Crystal & Space group & Theory & Mean Si–neighbor distance (9 nearest neighbors) [Å] & Mean Ge–neighbor distance (9 nearest neighbors) [Å] \\
\hline
Ti3MoCo2Si2Ge & Pm & r2SCAN meta-GGA & 2.489 & 2.585 \\
monoclinic Sc$_{2}$Nb$_{2}$Fe$_{2}$SiGe$_{3}$ & Cm, no. 8 & r2SCAN meta-GGA & 2.545 & 2.688 \\